Calculated properties

compound; symmetry; method; off-diagonal share of the phonon thermal conductivity at 300 K in an r2SCAN+U BTE calculation [%]; mean relative phonon linewidth at 300 K (BTE, r2SCAN+U) [%]
triclinic Mn3Fe4V6O24; P-1; Boltzmann equation in r2SCAN+U; 37.51; 4.45